DFT results

- Ba6N2AsP in Fm-3m, No. 225: PET-OMAD-S+D3(BJ) (machine-learned potential) (remark: doubtful: the cell and its end members may not have kept one structure) ΔE_mix vs. Pm-3m Ba3NAs and Pm-3m Ba3NP 0.198 meV atom⁻¹